According to PBEsol, rhombohedral InAl4N2P3 (R3m) has an average volume per atom of 17.2 Å³/atom.